DFT results

rev-vdW-DF2 gives a MoSe2/WSe2/WSe2 trilayer with AbA CaC AbA stacking (bottom to top) (stacking order: bottom → top, anions: uppercase, in-plane lattices: strained to match) (remark: not checked against measurements) a unit cell length a of 3.297 Å, an interlayer binding energy per interface of 22.43 meV/Å^2, a ΔV (top vacuum − bottom vacuum) of 41.9 mV and a P_2D (out of plane, positive upward) of 0.371 pC/m.

r2SCAN+rVV10 predicts that a 6-layer stack of BN in Ab Bc Ab Bc Ab Bc stacking (stacking notation starts at the bottom, capitals mark anions) has an in-plane lattice parameter a constrained to the monolayer value of 2.498 Å, a ΔV (top vacuum − bottom vacuum) of 116.4 mV and a P_2D (out of plane, positive upward) of 1.031 pC/m.